First-principles data

Si: the Si(001) surface with 1 Si and 4 H added, structure 1b87ad by PBEsol => energy relative to the starting structure -0.81 eV